an O-vacancy defect with NH added, near the a-SiO2/a-InGaZnO4 heterointerface (1.3 Å deep in a-InGaZnO4, measured from interface 1) was studied in r2SCAN (remark: one site in one model; a metastable level in HSE06; the glass itself may hold the carrier; the passivant doesn't stay bonded at the defect; includes a wider rearrangement of the stack; the same calculation in HSE06 missed its lab check), where its transition level above valence band of amorphous InGaZnO4 (+3/+2) equals 0.27 eV and its transition level above valence band of amorphous InGaZnO4 (+2/+1) equals 0.37 eV.
a near-interface O vacancy with 2 N substituted for 2 O beside it, for amorphous Al2O3 on amorphous InGaZnO4 (2.0 Å deep in a-Al2O3, measured from interface 1) was studied in TASK (remark: one site in one model; a metastable level in HSE06; the glass itself may hold the carrier; includes a wider rearrangement of the stack; the same calculation in HSE06 missed its lab check), where its transition level above valence band of amorphous InGaZnO4 (+3/+2) equals 0.75 eV and its transition level above valence band of amorphous InGaZnO4 (+2/+1) equals 0.51 eV.
Within r2SCAN, hydrogen interstitial close to the amorphous HfO2/amorphous InGaZnO4 interface (1.0 Å from interface 1 in a-InGaZnO4, bonded to 1 O for q = +1 and to 1 In + 1 Zn for q = -1) (remark: one site in one model; one charge is only metastable; the same calculation in HSE06 missed its lab check) is found to have a transition level above valence band of amorphous InGaZnO4 (+1/-1) of 2.61 eV.